DFT results

[DFT-PBEsol] AlGaS2Se in Cm, #8: calculated smallest direct gap = 1.886 eV